Calculated properties

Ni/Nb(110), single adatom at a close-packed step | GGA-PBEsol | closest Nb contact distance at the base of the step: 2.36 angstrom | atoms-in-molecules (Bader) charge at the step foot: -0.69 e | absolute Hirshfeld spin magnetic moment at the base of the step: 0.00 Bohr magnetons